Calculated properties

When the V_Au^{×} defect (site 2 of 2) in AuSrAs (P-6m2) (36-site supercell) is calculated with DFT (PBEsol), the mean radial shift ⟨Δr⟩ of the defect's first neighbours (negative if inward) is -0.079 Å and the greatest distance moved by any host atom is 0.097 Å.
We ran r2SCAN meta-GGA on the V_Y^{×} defect (next to 1 Au and 2 Ge) in AuY8Ge5 (I-4) (28-site supercell) and found that its mean radial shift ⟨Δr⟩ of the defect's first neighbours (negative if inward) is 0.335 Å and its greatest distance moved by any host atom is 1.455 Å.
We ran r2SCAN meta-GGA on a neutral Ga-on-Sn antisite (4-fold site) in Sr2Cu4GaSn3 (P-4m2) (30-atom cell) and found that its mean radial shift ⟨Δr⟩ of the defect's first neighbours (negative if inward) is -0.109 Å and its greatest distance moved by any host atom is 0.111 Å.
When a neutral Pt vacancy in SrPt2O6 (P-31m) (27-atom cell) is calculated with r2SCAN meta-GGA, the mean radial shift ⟨Δr⟩ of the defect's first neighbours (negative if inward) is 0.244 Å and the greatest distance moved by any host atom is 0.351 Å.